{"formula": "orthorhombic AlGaN2", "sg": "No. 26", "xc": "PET-OMat-S (machine-learned potential)", "energy of mixing ΔE_mix (reference states: AlN and GaN, both in space group P63mc) [meV per atom]": 3.349}